PBEsol on HSE06 geometries run on Ge, substitutional tungsten atom (WGe), at the measured lattice, charge 0, spin 1, about Td symmetry, nucleus: W with 4 Ge at 2.48 Å, part of the defect and with the most spin (remark: transition-metal guests' couplings missed their lab check; much of the isotropic part may be the PAW potential's error; the PAW potential made test molecules' isotropic parts too large; the orbital term is left out, and may be large; the isotropic part lacks core polarization) finished: isotropic ¹⁸³W hyperfine coupling a = -15.0 MHz